DFT results

## TaTiW2Mo2 [I4/mmm]
LDA results
volume per atom: 15.4 A^3/atom

## Ti3VSiC2 [Cmcm], lattice parameters set to HfTi3SiC2 values
r²SCAN results
mean NN distance: 2.202 angstrom
avg. NN distance at the V site (2 neighbors): 2.147 angstrom